Simulation summary

Si→B substitution at the coincident-site-lattice interface of C54 TiSi₂(001) and body-centered cubic Ta(110), most stable site, one solute atom per 1.18 nm², matched at 6:15 surface cells, rotated by 10.7°, Ta strained by 1.6% and 0.2%, with a the shortest axis and c the longest / r2SCAN meta-GGA (remark: an idealized interface, with no sites tried inside the Ta) / shortest B-Si distance from the solute: 2.07 Å / shortest B-Ti distance from the solute: 2.39 Å / shortest B-Ta distance from the solute: 2.42 Å / Bader charge of the B solute: -1.61 e / Voronoi volume of the B solute: 10.6 Å³